Computed values

With PBEsol, we obtain for the ordered Mg0.5Zn0.5O(11-20) surface (R-3m, #166) (thickness t = 6.0 Å) an electron affinity of 3.80 eV.

With r²SCAN, we obtain for a (0001)-oriented film of In (around 14 Å in thickness) a work function of 3.97 eV.

With PBEsol, we obtain for the Al2CS(11-20) surface (R3m, #160) (thickness t = 5.2 Å) an electron affinity of 4.42 eV.

Calculations on Al2InGa3N6 (aluminum indium gallium nitride) (C2/m, #12) with r2SCAN+D3(BJ) yield a volume of 9.5 A^3/atom.

With revPBE, we obtain for the (11-20) surface of nickeline (NiAs) (P6_3/mmc, #194) (thickness t = 7.3 Å) a DOS within ~0.4 eV of E_F of 0.637 states/eV per atom.

With PBEsol, we obtain for intermetallic RhAl3 (Pm-3m, #221) a volume of 14.2 A^3/atom.

With HSE06@PBE, we obtain for a 2D sheet of SnGe3S2Se2 (Pm, #6) (layer count 2) a calculated lowest direct bandgap of 1.714 eV.

With PBEsol, we obtain for the (11-20) surface of Pb2SSe (P3m1) (7.6 Å film) a surface energy per unit area of 0.15 J/m^2.

With PET-OMAD-S (machine-learned potential), we obtain for Mg4SnGeSi2N8 (P1, #1) a volume of 11.7 A^3/atom.

With PBE, we obtain for the (11-20) surface of Ga2AlPSb2 (P3m1) (6.3 Å film) an electron affinity of 4.71 eV.

Calculations on a neutral W-on-Si antisite (site 1 of 2) in WSiC2 (P3m1) (32-atom cell, from the pure elements) with revTPSS (remark: doubtful: it includes the strain energy of another functional's geometry) yield a ΔE_f of 2.67 eV.

With r²SCAN, we obtain for ordered Sc0.75In0.25N (I4/mmm, #139) a volume of 11.8 A^3/atom.

Calculations on the Zn3S2Se(010) surface (Imm2, #44) (thickness t = 17.3 Å) with PBEsol yield an electron affinity of 3.88 eV.

With PBE, we obtain for the (111) surface of auricupride (AuCu3) (thickness t = 4.3 Å) a work function of 4.62 eV.

With PBEsol, we obtain for the (100) surface of BaSrRuO4 (barium strontium ruthenium oxide) (I4mm, #107) (thickness t = 9.7 Å) a calculated band gap of 0.00 eV.

With rev-vdW-DF2, we obtain for PbBr2 (lead bromide) (Pnma, #62) a volume of 36.5 A^3/atom.